crystal, space group, system, theory, E_vac − E_VBM [eV]
LiLa₂HO₃(011) surface, Immm, "LiH-terminated, with O beneath, from the bulk band edges", r2SCAN meta-GGA, 5.26
ordered In₀.₅Al₀.₅P(001) surface, P4̄m2, "terminated by half a plane of In, with P beneath, from the bulk band edges", HSE06 hybrid DFT, 5.16
Bi₂OSe₂(102) surface, P4/nmm, "Bi-terminated, with Bi and O beneath, from the bulk band edges", HSE06 hybrid DFT, 4.43
W₃Se₂S₄(0001) surface, P3m1, "Se-terminated, with W, Se and S beneath, from the bulk band edges", HSE06 hybrid DFT, 5.35
InSiSe₃(101̄3) surface, P3̄1m, "Se-terminated, with Se, half a plane of Si, Se, In, Se and Se beneath, from the bulk band edges", HSE06 hybrid DFT, 6.31
KCdZn2(BO3)2F, P-31c, "(11-20) surface, ending in O over O, from the bulk band edges", r2SCAN meta-GGA, 6.83
Ge₃(PO₄)F₃(11̄1) surface, P1, "terminated by F (out of OF), with O beneath, from the bulk band edges", HSE06 hybrid DFT, 7.89
monoclinic CaGe₂O₅(100) surface, -, "O-terminated, with O and CaGe₂O beneath, from the bulk band edges", HSE06 hybrid DFT, 8.03
Ce₃BeCrS₇(101̄1) surface, P6₃, "S-terminated, with Be, half a plane of S, S and Ce beneath, from the bulk band edges", r2SCAN meta-GGA, 4.61
BaBi₂B₄O₁₀(010) surface, P2₁/c, "terminated by half a plane of O, with O, BaBO₂, B, BO, Bi, O, Bi, BO, 2 O, 2 O, BO, Bi, O, Bi, BO, B, BaBO₂, O and 4 O beneath, from the bulk band edges", HSE06 hybrid DFT, 7.05
ZnNi₄O₅(101) surface, C2/m, "ZnNi₄O₅-terminated, with ZnNi₄O₅ beneath, from the bulk band edges", HSE06 hybrid DFT, 5.65
SrRh₂O₄(011) surface, Pmmn, "terminated by half a plane of O, with Sr, 2 O and 4 Rh beneath, from the bulk band edges", HSE06 hybrid DFT, 5.01
ordered MgSe₀.₂S₀.₈(112) surface, I4/mmm, "MgS-terminated, with MgS, MgS and MgS beneath, from the bulk band edges", r2SCAN meta-GGA, 5.57
Mn₂SnS₄(010) surface, Cmmm, "SnS₂-terminated, with Mn₂S₂ beneath, from the bulk band edges", HSE06 hybrid DFT, 6.09
ordered Ga₀.₇₅Al₀.₂₅Sb(210) surface, P4̄3m, "terminated by half a plane of Ga, with 2 Sb beneath, from the bulk band edges", HSE06 hybrid DFT, 4.72
ordered Mg₀.₁₂₅Zn₀.₈₇₅O(001) surface, Cm, "Zn₂O₂-terminated, with Zn₂O₂ and MgZnO₂ beneath, from the bulk band edges", r2SCAN meta-GGA, 6.24